{"formula": "orthorhombic Ni2Zr3Th", "sg": "No. 42", "xc": "r2SCAN", "G [GPa]": 32, "Young modulus [GPa]": 89}